Compound	Symmetry	Functional	Bulk modulus [GPa]
CrTi7	Cmmm	SevenNet-0 (machine-learned potential)	107
BrCaI2K	Cmcm	DFT-PBEsol	18